Simulation summary

With r²SCAN+rVV10, we obtain for MgSe2O5 [Pbcn] a formation energy of -1.46 eV atom⁻¹. With DFT-r2SCAN, we obtain for TiFe2BeSi2 [C2/m] a highest magnetic moment on any atom of 1.73 Bohr magnetons, a net magnetization of 0.00 T and a spin polarization ratio at the Fermi energy (absolute value) of 0.00 %. Calculations on O4SrV2 [No. 14] with DFT-r2SCAN yield a highest magnetic moment on any atom of 1.48 Bohr magnetons, a net magnetization of 0.00 T and an E(lowest non-FM order) − E(FM) of -3.3 meV per magnetic atom. With Boltzmann equation in r²SCAN, with Cu's mass set to 6.9, we obtain for AlBe2CuS4 [No. 82] (temperature: 300, grain: 20, mass of: Cu, mass: 6.9) an average lattice thermal conductivity at 300 K (BTE, r2SCAN) with the atomic mass of one element changed of 54.54 W/mK, a phonon thermal conductivity κ_ph in the highest-κ direction at 300 K, from the Boltzmann equation with r2SCAN and a modified mass for one element of 55.68 W/mK, a lowest directional κ_L at 300 K (r2SCAN, phonon BTE, mass of one element altered) of 52.25 W/mK, a ratio of κ_ph along the most conductive direction to that along the least conductive at 300 K with one element assigned a different mass (Boltzmann transport, r²SCAN meta-GGA) of 1.07, a κ_lat (avg., isotopically pure, 300 K, r2SCAN-BTE, mass of one element modified) of 55.83 W/mK and a mean fractional linewidth ⟨Γ/ω⟩ at T = 300 K from the phonon BTE (r2SCAN, one element assigned a different mass) of 0.75 %.